Relaxed structures from a DFT study of ZnO (P63mc); wurtzite structure, under a constant hydrostatic tension of 2 GPa, in shear on (0001) along [1-100]

They can include metastable forms, forms that only their symmetry keeps from distorting, and reference structures, such as a clean host or a free molecule. Many lattices were held, and may come from another functional.

The crystal (ZnO), relaxed in r2SCAN with the lattice free, under a hydrostatic tension of 2 GPa:
{"group": "P6_3mc", "cell": {"a": 3.255, "c": 5.242}, "sites": [["O", "2b", "1/3", "2/3", 0.3784], ["Zn", "2b", "1/3", "2/3", 0.9986]]}

The crystal (ZnO), relaxed in r2SCAN with its shear strain held at 1.4% and its other strains free, under a hydrostatic tension of 2 GPa:
{"group": "Cm", "cell": {"a": 5.636, "b": 3.255, "c": 5.243, "beta": 90.8}, "sites": [["O", "2a", 0.1674, 0.5, 0.1216], ["O", "2a", 0.334, 0, 0.6216], ["Zn", "2a", 0.166, 0.5, 0.5014], ["Zn", "2a", 0.3326, 0, 0.0014]]}

The crystal (ZnO), relaxed in r2SCAN with its shear strain held at 3.5% and its other strains free, under a hydrostatic tension of 2 GPa:
{"group": "Cm", "cell": {"a": 5.631, "b": 3.256, "c": 5.246, "beta": 92.0}, "sites": [["O", "2a", 0.1689, 0.5, 0.1218], ["O", "2a", 0.3347, 0, 0.6218], ["Zn", "2a", 0.1648, 0.5, 0.5012], ["Zn", "2a", 0.3316, 0, 0.0012]]}

The crystal (ZnO), relaxed in r2SCAN with its shear strain held at 7% and its other strains free, under a hydrostatic tension of 2 GPa:
{"group": "Cm", "cell": {"a": 5.612, "b": 3.259, "c": 5.26, "beta": 94.0}, "sites": [["O", "2a", 0.1718, 0.5, 0.1225], ["O", "2a", 0.3356, 0, 0.6224], ["Zn", "2a", 0.1627, 0.5, 0.5005], ["Zn", "2a", 0.3299, 0, 0.0006]]}

The crystal (ZnO), relaxed in r2SCAN with its shear strain held at 10.5% and its other strains free, under a hydrostatic tension of 2 GPa:
{"group": "Cm", "cell": {"a": 5.582, "b": 3.263, "c": 5.282, "beta": 95.98}, "sites": [["O", "2a", 0.1754, 0.5, 0.1238], ["O", "2a", 0.336, 0, 0.6233], ["Zn", "2a", 0.1607, 0.5, 0.4994], ["Zn", "2a", 0.3279, 0, 0.9995]]}

The crystal (ZnO), relaxed in r2SCAN with its shear strain held at 14% and its other strains free, under a hydrostatic tension of 2 GPa:
{"group": "Cm", "cell": {"a": 5.541, "b": 3.269, "c": 5.31, "beta": 97.94}, "sites": [["O", "2a", 0.1801, 0.5, 0.1256], ["O", "2a", 0.3355, 0, 0.6244], ["Zn", "2a", 0.1582, 0.5, 0.4979], ["Zn", "2a", 0.3262, 0, 0.9981]]}

The crystal (ZnO), relaxed in r2SCAN with its shear strain held at 17.5% and its other strains free, under a hydrostatic tension of 2 GPa:
{"group": "Cm", "cell": {"a": 5.498, "b": 3.276, "c": 5.342, "beta": 99.89}, "sites": [["O", "2a", 0.1851, 0.5, 0.1276], ["O", "2a", 0.335, 0, 0.6254], ["Zn", "2a", 0.1556, 0.5, 0.4963], ["Zn", "2a", 0.3243, 0, 0.9968]]}

The crystal (ZnO), relaxed in r2SCAN with its shear strain held at 21% and its other strains free, under a hydrostatic tension of 2 GPa:
{"group": "Cm", "cell": {"a": 5.446, "b": 3.283, "c": 5.378, "beta": 101.81}, "sites": [["O", "2a", 0.1914, 0.5, 0.1301], ["O", "2a", 0.3332, 0, 0.6264], ["Zn", "2a", 0.1523, 0.5, 0.4943], ["Zn", "2a", 0.3231, 0, 0.9952]]}

The crystal (ZnO), relaxed in r2SCAN with its shear strain held at 24.5% and its other strains free, under a hydrostatic tension of 2 GPa:
{"group": "Cm", "cell": {"a": 5.393, "b": 3.289, "c": 5.419, "beta": 103.71}, "sites": [["O", "2a", 0.1978, 0.5, 0.1332], ["O", "2a", 0.3318, 0, 0.6276], ["Zn", "2a", 0.1494, 0.5, 0.4919], ["Zn", "2a", 0.3211, 0, 0.9934]]}

The crystal (ZnO), relaxed in r2SCAN with its shear strain held at 28% and its other strains free, under a hydrostatic tension of 2 GPa:
{"group": "Cm", "cell": {"a": 5.34, "b": 3.291, "c": 5.465, "beta": 105.58}, "sites": [["O", "2a", 0.205, 0.5, 0.1366], ["O", "2a", 0.3301, 0, 0.629], ["Zn", "2a", 0.1458, 0.5, 0.4895], ["Zn", "2a", 0.3191, 0, 0.9909]]}

The crystal (ZnO), relaxed in r2SCAN with its shear strain held at 31.5% and its other strains free, under a hydrostatic tension of 2 GPa:
{"group": "Cm", "cell": {"a": 5.295, "b": 3.285, "c": 5.516, "beta": 107.42}, "sites": [["O", "2a", 0.2137, 0.5, 0.1408], ["O", "2a", 0.3276, 0, 0.6303], ["Zn", "2a", 0.1398, 0.5, 0.4863], ["Zn", "2a", 0.3189, 0, 0.9886]]}

The crystal (ZnO), relaxed in r2SCAN with its shear strain held at 35% and its other strains free, under a hydrostatic tension of 2 GPa:
{"group": "Cm", "cell": {"a": 5.263, "b": 3.269, "c": 5.57, "beta": 109.23}, "sites": [["O", "2a", 0.1758, 0.5, 0.3685], ["O", "2a", 0.2759, 0, 0.8542], ["Zn", "2a", 0.1793, 0.5, 0.0138], ["Zn", "2a", 0.369, 0, 0.5174]]}

The crystal (ZnO), relaxed in r2SCAN with its shear strain held at 38.5% and its other strains free, under a hydrostatic tension of 2 GPa:
{"group": "Cm", "cell": {"a": 5.259, "b": 3.234, "c": 5.635, "beta": 110.99}, "sites": [["O", "2a", 0.1825, 0.5, 0.368], ["O", "2a", 0.2606, 0, 0.8481], ["Zn", "2a", 0.1716, 0.5, 0.016], ["Zn", "2a", 0.3853, 0, 0.5218]]}

The crystal (ZnO), relaxed in r2SCAN with its shear strain held at 36.75% and its other strains free, under a hydrostatic tension of 2 GPa:
{"group": "Cm", "cell": {"a": 5.255, "b": 3.255, "c": 5.601, "beta": 110.12}, "sites": [["O", "2a", 0.1787, 0.5, 0.3681], ["O", "2a", 0.269, 0, 0.8513], ["Zn", "2a", 0.1765, 0.5, 0.015], ["Zn", "2a", 0.3759, 0, 0.5196]]}

The crystal (ZnO), relaxed in r2SCAN with its shear strain held at 33.34% and its other strains free, under a hydrostatic tension of 2 GPa:
{"group": "Cm", "cell": {"a": 5.276, "b": 3.279, "c": 5.543, "beta": 108.38}, "sites": [["O", "2a", 0.2189, 0.5, 0.1432], ["O", "2a", 0.3257, 0, 0.6308], ["Zn", "2a", 0.1356, 0.5, 0.4845], ["Zn", "2a", 0.3197, 0, 0.9874]]}

The crystal (ZnO), relaxed in PBEsol with the lattice free, under a hydrostatic tension of 2 GPa:
{"group": "P6_3mc", "cell": {"a": 3.247, "c": 5.243}, "sites": [["O", "2b", "1/3", "2/3", 0.3779], ["Zn", "2b", "1/3", "2/3", 0.9991]]}

The crystal (ZnO), relaxed in PBEsol with its shear strain held at 1.4% and its other strains free, under a hydrostatic tension of 2 GPa:
{"group": "Cm", "cell": {"a": 5.622, "b": 3.247, "c": 5.243, "beta": 90.8}, "sites": [["O", "2a", 0.1674, 0.5, 0.1221], ["O", "2a", 0.334, 0, 0.6221], ["Zn", "2a", 0.1659, 0.5, 0.5009], ["Zn", "2a", 0.3326, 0, 0.0009]]}

The crystal (ZnO), relaxed in PBEsol with its shear strain held at 3.5% and its other strains free, under a hydrostatic tension of 2 GPa:
{"group": "Cm", "cell": {"a": 5.617, "b": 3.248, "c": 5.246, "beta": 92.0}, "sites": [["O", "2a", 0.1652, 0.5, 0.3778], ["O", "2a", 0.3311, 0, 0.8778], ["Zn", "2a", 0.1685, 0.5, 0.9992], ["Zn", "2a", 0.3352, 0, 0.4992]]}

The crystal (ZnO), relaxed in PBEsol with its shear strain held at 7% and its other strains free, under a hydrostatic tension of 2 GPa:
{"group": "Cm", "cell": {"a": 5.6, "b": 3.251, "c": 5.258, "beta": 94.0}, "sites": [["O", "2a", 0.1718, 0.5, 0.1229], ["O", "2a", 0.3357, 0, 0.6227], ["Zn", "2a", 0.1627, 0.5, 0.5002], ["Zn", "2a", 0.3298, 0, 0.0002]]}

The crystal (ZnO), relaxed in PBEsol with its shear strain held at 10.5% and its other strains free, under a hydrostatic tension of 2 GPa:
{"group": "Cm", "cell": {"a": 5.572, "b": 3.256, "c": 5.276, "beta": 95.99}, "sites": [["O", "2a", 0.1755, 0.5, 0.1239], ["O", "2a", 0.3359, 0, 0.6234], ["Zn", "2a", 0.1606, 0.5, 0.4992], ["Zn", "2a", 0.328, 0, 0.9994]]}

The crystal (ZnO), relaxed in PBEsol with its shear strain held at 14% and its other strains free, under a hydrostatic tension of 2 GPa:
{"group": "Cm", "cell": {"a": 5.535, "b": 3.263, "c": 5.301, "beta": 97.96}, "sites": [["O", "2a", 0.1798, 0.5, 0.1254], ["O", "2a", 0.3357, 0, 0.6243], ["Zn", "2a", 0.1583, 0.5, 0.498], ["Zn", "2a", 0.3262, 0, 0.9983]]}

The crystal (ZnO), relaxed in PBEsol with its shear strain held at 17.5% and its other strains free, under a hydrostatic tension of 2 GPa:
{"group": "Cm", "cell": {"a": 5.49, "b": 3.272, "c": 5.33, "beta": 99.91}, "sites": [["O", "2a", 0.185, 0.5, 0.1273], ["O", "2a", 0.3348, 0, 0.6252], ["Zn", "2a", 0.1557, 0.5, 0.4965], ["Zn", "2a", 0.3245, 0, 0.997]]}

The crystal (ZnO), relaxed in PBEsol with its shear strain held at 21% and its other strains free, under a hydrostatic tension of 2 GPa:
{"group": "Cm", "cell": {"a": 5.441, "b": 3.279, "c": 5.364, "beta": 101.84}, "sites": [["O", "2a", 0.1913, 0.5, 0.1299], ["O", "2a", 0.3332, 0, 0.6261], ["Zn", "2a", 0.1525, 0.5, 0.4945], ["Zn", "2a", 0.323, 0, 0.9955]]}

The crystal (ZnO), relaxed in PBEsol with its shear strain held at 24.5% and its other strains free, under a hydrostatic tension of 2 GPa:
{"group": "Cm", "cell": {"a": 5.385, "b": 3.287, "c": 5.403, "beta": 103.75}, "sites": [["O", "2a", 0.1983, 0.5, 0.1329], ["O", "2a", 0.3313, 0, 0.6271], ["Zn", "2a", 0.149, 0.5, 0.4922], ["Zn", "2a", 0.3215, 0, 0.9937]]}

The crystal (ZnO), relaxed in PBEsol with its shear strain held at 28% and its other strains free, under a hydrostatic tension of 2 GPa:
{"group": "Cm", "cell": {"a": 5.338, "b": 3.287, "c": 5.447, "beta": 105.64}, "sites": [["O", "2a", 0.2062, 0.5, 0.1365], ["O", "2a", 0.3289, 0, 0.6283], ["Zn", "2a", 0.1443, 0.5, 0.4896], ["Zn", "2a", 0.3206, 0, 0.9917]]}

The crystal (ZnO), relaxed in PBEsol with its shear strain held at 31.5% and its other strains free, under a hydrostatic tension of 2 GPa:
{"group": "Cm", "cell": {"a": 5.292, "b": 3.285, "c": 5.495, "beta": 107.49}, "sites": [["O", "2a", 0.2149, 0.5, 0.1405], ["O", "2a", 0.326, 0, 0.6294], ["Zn", "2a", 0.1388, 0.5, 0.4867], ["Zn", "2a", 0.3203, 0, 0.9894]]}

The crystal (ZnO), relaxed in PBEsol with its shear strain held at 35% and its other strains free, under a hydrostatic tension of 2 GPa:
{"group": "Cm", "cell": {"a": 5.262, "b": 3.27, "c": 5.552, "beta": 109.3}, "sites": [["O", "2a", 0.1776, 0.5, 0.3695], ["O", "2a", 0.2745, 0, 0.8546], ["Zn", "2a", 0.1779, 0.5, 0.013], ["Zn", "2a", 0.3699, 0, 0.5169]]}

The crystal (ZnO), relaxed in PBEsol with its shear strain held at 36.75% and its other strains free, under a hydrostatic tension of 2 GPa:
{"group": "Cm", "cell": {"a": 5.256, "b": 3.255, "c": 5.582, "beta": 110.19}, "sites": [["O", "2a", 0.181, 0.5, 0.3693], ["O", "2a", 0.267, 0, 0.8515], ["Zn", "2a", 0.1743, 0.5, 0.0141], ["Zn", "2a", 0.3776, 0, 0.5191]]}

The crystal (ZnO), relaxed in PBEsol with its shear strain held at 33.28% and its other strains free, under a hydrostatic tension of 2 GPa:
{"group": "Cm", "cell": {"a": 5.274, "b": 3.279, "c": 5.522, "beta": 108.42}, "sites": [["O", "2a", 0.2205, 0.5, 0.143], ["O", "2a", 0.3239, 0, 0.6298], ["Zn", "2a", 0.1344, 0.5, 0.4849], ["Zn", "2a", 0.3212, 0, 0.9883]]}

The crystal (ZnO), relaxed in RPBE with the lattice free, under a hydrostatic tension of 2 GPa:
{"group": "P6_3mc", "cell": {"a": 3.34, "c": 5.389}, "sites": [["O", "2b", "1/3", "2/3", 0.3781], ["Zn", "2b", "1/3", "2/3", 0.9989]]}

The crystal (ZnO), relaxed in RPBE with its shear strain held at 1.4% and its other strains free, under a hydrostatic tension of 2 GPa:
{"group": "Cm", "cell": {"a": 5.783, "b": 3.339, "c": 5.389, "beta": 90.8}, "sites": [["O", "2a", 0.1673, 0.5, 0.1219], ["O", "2a", 0.3339, 0, 0.6219], ["Zn", "2a", 0.1661, 0.5, 0.5011], ["Zn", "2a", 0.3327, 0, 0.0011]]}

The crystal (ZnO), relaxed in RPBE with its shear strain held at 3.5% and its other strains free, under a hydrostatic tension of 2 GPa:
{"group": "Cm", "cell": {"a": 5.778, "b": 3.341, "c": 5.393, "beta": 92.0}, "sites": [["O", "2a", 0.1686, 0.5, 0.122], ["O", "2a", 0.3346, 0, 0.622], ["Zn", "2a", 0.1651, 0.5, 0.501], ["Zn", "2a", 0.3318, 0, 0.001]]}

The crystal (ZnO), relaxed in RPBE with its shear strain held at 7% and its other strains free, under a hydrostatic tension of 2 GPa:
{"group": "Cm", "cell": {"a": 5.763, "b": 3.343, "c": 5.406, "beta": 94.0}, "sites": [["O", "2a", 0.171, 0.5, 0.1225], ["O", "2a", 0.3354, 0, 0.6224], ["Zn", "2a", 0.1634, 0.5, 0.5006], ["Zn", "2a", 0.3302, 0, 0.0006]]}

The crystal (ZnO), relaxed in RPBE with its shear strain held at 10.5% and its other strains free, under a hydrostatic tension of 2 GPa:
{"group": "Cm", "cell": {"a": 5.735, "b": 3.348, "c": 5.427, "beta": 95.99}, "sites": [["O", "2a", 0.1741, 0.5, 0.1234], ["O", "2a", 0.3356, 0, 0.623], ["Zn", "2a", 0.1619, 0.5, 0.4998], ["Zn", "2a", 0.3284, 0, 0.9998]]}

The crystal (ZnO), relaxed in RPBE with its shear strain held at 14% and its other strains free, under a hydrostatic tension of 2 GPa:
{"group": "Cm", "cell": {"a": 5.701, "b": 3.354, "c": 5.455, "beta": 97.95}, "sites": [["O", "2a", 0.1647, 0.5, 0.3762], ["O", "2a", 0.3223, 0, 0.8754], ["Zn", "2a", 0.1733, 0.5, 0.0012], ["Zn", "2a", 0.3397, 0, 0.5013]]}

The crystal (ZnO), relaxed in RPBE with its shear strain held at 17.5% and its other strains free, under a hydrostatic tension of 2 GPa:
{"group": "Cm", "cell": {"a": 5.659, "b": 3.361, "c": 5.49, "beta": 99.89}, "sites": [["O", "2a", 0.1821, 0.5, 0.1262], ["O", "2a", 0.3345, 0, 0.6247], ["Zn", "2a", 0.1585, 0.5, 0.4975], ["Zn", "2a", 0.3249, 0, 0.9976]]}

The crystal (ZnO), relaxed in RPBE with its shear strain held at 21% and its other strains free, under a hydrostatic tension of 2 GPa:
{"group": "Cm", "cell": {"a": 5.611, "b": 3.368, "c": 5.529, "beta": 101.81}, "sites": [["O", "2a", 0.1872, 0.5, 0.1281], ["O", "2a", 0.333, 0, 0.6256], ["Zn", "2a", 0.1564, 0.5, 0.496], ["Zn", "2a", 0.3234, 0, 0.9963]]}

The crystal (ZnO), relaxed in RPBE with its shear strain held at 24.5% and its other strains free, under a hydrostatic tension of 2 GPa:
{"group": "Cm", "cell": {"a": 5.563, "b": 3.374, "c": 5.574, "beta": 103.7}, "sites": [["O", "2a", 0.1931, 0.5, 0.1304], ["O", "2a", 0.331, 0, 0.6265], ["Zn", "2a", 0.1539, 0.5, 0.4943], ["Zn", "2a", 0.3219, 0, 0.9948]]}

The crystal (ZnO), relaxed in RPBE with its shear strain held at 28% and its other strains free, under a hydrostatic tension of 2 GPa:
{"group": "Cm", "cell": {"a": 5.515, "b": 3.377, "c": 5.623, "beta": 105.56}, "sites": [["O", "2a", 0.1997, 0.5, 0.1331], ["O", "2a", 0.3286, 0, 0.6275], ["Zn", "2a", 0.1509, 0.5, 0.4924], ["Zn", "2a", 0.3208, 0, 0.993]]}

The crystal (ZnO), relaxed in RPBE with its shear strain held at 31.5% and its other strains free, under a hydrostatic tension of 2 GPa:
{"group": "Cm", "cell": {"a": 5.472, "b": 3.376, "c": 5.676, "beta": 107.4}, "sites": [["O", "2a", 0.2073, 0.5, 0.136], ["O", "2a", 0.3255, 0, 0.6286], ["Zn", "2a", 0.1468, 0.5, 0.4902], ["Zn", "2a", 0.3204, 0, 0.9912]]}

The crystal (ZnO), relaxed in RPBE with its shear strain held at 36.75% and its other strains free, under a hydrostatic tension of 2 GPa:
{"group": "Cm", "cell": {"a": 5.436, "b": 3.355, "c": 5.768, "beta": 110.08}, "sites": [["O", "2a", 0.1843, 0.5, 0.3714], ["O", "2a", 0.2737, 0, 0.8586], ["Zn", "2a", 0.1711, 0.5, 0.0111], ["Zn", "2a", 0.371, 0, 0.5129]]}

The crystal (ZnO), relaxed in RPBE with its shear strain held at 33.6% and its other strains free, under a hydrostatic tension of 2 GPa:
{"group": "Cm", "cell": {"a": 5.453, "b": 3.372, "c": 5.711, "beta": 108.48}, "sites": [["O", "2a", 0.2134, 0.5, 0.1381], ["O", "2a", 0.3226, 0, 0.6289], ["Zn", "2a", 0.1419, 0.5, 0.4889], ["Zn", "2a", 0.3221, 0, 0.9901]]}

The crystal (ZnO), relaxed in RPBE with its shear strain held at 35% and its other strains free, under a hydrostatic tension of 2 GPa:
{"group": "Cm", "cell": {"a": 5.44, "b": 3.367, "c": 5.736, "beta": 109.2}, "sites": [["O", "2a", 0.1796, 0.5, 0.3709], ["O", "2a", 0.2823, 0, 0.8606], ["Zn", "2a", 0.1766, 0.5, 0.0105], ["Zn", "2a", 0.3615, 0, 0.512]]}
